Calculated properties

CdAlSbSe [Pmn2<sub>1</sub>], light: sun, lifetime: 1, gap: HSE06, bands: semilocal by a photovoltaic cell's simulation (drift-diffusion, with HSE06's gap and AMSET on r2SCAN's bands) → cell efficiency in sunlight 16.1 %, open-circuit voltage in sunlight 0.73 V, short-circuit current per watt in sunlight 291 mA/W, fill factor in sunlight 76 %
Ba<sub>3</sub>CdZnSc<sub>2</sub>As<sub>2</sub>O<sub>5</sub> [I-4m2], light: sun, lifetime: 1, gap: HSE06, bands: semilocal by a photovoltaic cell's simulation (drift-diffusion, with HSE06's gap and AMSET on r2SCAN's bands) → cell efficiency in sunlight 6.2 %, open-circuit voltage in sunlight 0.69 V, short-circuit current per watt in sunlight 143 mA/W, fill factor in sunlight 64 %
Ba<sub>2</sub>Sr<sub>2</sub>BiSbTe [I2<sub>1</sub>2<sub>1</sub>2<sub>1</sub>], light: sun, lifetime: 1, gap: HSE06, bands: semilocal by a photovoltaic cell's simulation (drift-diffusion, with HSE06's gap and AMSET on r2SCAN's bands) → cell efficiency in sunlight 13.8 %, open-circuit voltage in sunlight 0.62 V, short-circuit current per watt in sunlight 303 mA/W, fill factor in sunlight 74 %
MgHgZn<sub>2</sub>Te<sub>4</sub> [I-42m], light: sun, lifetime: 1, gap: HSE06, bands: semilocal by a photovoltaic cell's simulation (drift-diffusion, with HSE06's gap and AMSET on r2SCAN's bands) → cell efficiency in sunlight 18.7 %, open-circuit voltage in sunlight 0.99 V, short-circuit current per watt in sunlight 235 mA/W, fill factor in sunlight 81 %
chalcopyrite MgGeAs<sub>2</sub>, light: sun, lifetime: 1, gap: HSE06, bands: semilocal by a photovoltaic cell's simulation (drift-diffusion, with HSE06's gap and AMSET on r2SCAN's bands) → cell efficiency in sunlight 18.3 %, open-circuit voltage in sunlight 0.81 V, short-circuit current per watt in sunlight 286 mA/W, fill factor in sunlight 79 %
Ag<sub>2</sub>MgSnSe<sub>4</sub> [I-42m] by a photovoltaic cell's simulation (drift-diffusion, with HSE06's gap and AMSET on r2SCAN's bands) → cell efficiency in sunlight 12.1 %, fill factor in sunlight 67 %, short-circuit current per watt in sunlight 461 mA/W, open-circuit voltage in sunlight 0.39 V
Ca<sub>3</sub>ScPS<sub>3</sub> [P4/mmm], light: sun, lifetime: 1, gap: HSE06, bands: semilocal by a photovoltaic cell's simulation (drift-diffusion, with HSE06's gap and AMSET on r2SCAN's bands) → cell efficiency in sunlight 5.4 %, open-circuit voltage in sunlight 0.22 V, short-circuit current per watt in sunlight 459 mA/W, fill factor in sunlight 54 %
LiGa<sub>2</sub>SbSe<sub>2</sub> [I-4m2], light: sun, lifetime: 1, gap: HSE06, bands: semilocal, shift: 0.8 by a photovoltaic cell's simulation (drift-diffusion from r2SCAN+rVV10 and HSE06, with an input set by hand) (remark: with an input set by hand) → cell efficiency in sunlight 18.6 %, open-circuit voltage in sunlight 0.92 V, short-circuit current per watt in sunlight 251 mA/W, fill factor in sunlight 81 %
In<sub>2</sub>GaTe<sub>4</sub>Br [C2], light: sun, lifetime: 1, gap: HSE06, bands: semilocal by a photovoltaic cell's simulation (drift-diffusion, with HSE06's gap and AMSET on r2SCAN's bands) → cell efficiency in sunlight 18.0 %, open-circuit voltage in sunlight 0.95 V, short-circuit current per watt in sunlight 234 mA/W, fill factor in sunlight 81 %
silver beryllium indium telluride AgBe2InTe4 [I-4], light: sun, lifetime: 1, gap: HSE06, bands: semilocal by a photovoltaic cell's simulation (drift-diffusion, with HSE06's gap and AMSET on r2SCAN's bands) → cell efficiency in sunlight 16.2 %, open-circuit voltage in sunlight 0.72 V, short-circuit current per watt in sunlight 293 mA/W, fill factor in sunlight 77 %
Ga4AlAs5 [I-4] by a photovoltaic cell's simulation (drift-diffusion, with HSE06's gap and AMSET on r2SCAN's bands) → cell efficiency in sunlight 19.5 %, fill factor in sunlight 81 %, short-circuit current per watt in sunlight 254 mA/W, open-circuit voltage in sunlight 0.94 V
SiTe [Cmc21] by a photovoltaic cell's simulation (drift-diffusion, with HSE06's gap and AMSET on r2SCAN's bands) → cell efficiency in sunlight 5.5 %, fill factor in sunlight 60 %, short-circuit current per watt in sunlight 317 mA/W, open-circuit voltage in sunlight 0.29 V